Simulation summary

| formula | space group | system | method | theoretical VBM–CBM gap [eV] |
|---|---|---|---|---|
| WReS3Te | P2_1/m, #11 | two-dimensional crystal, 1 monolayer | rVV10 | 0.00 |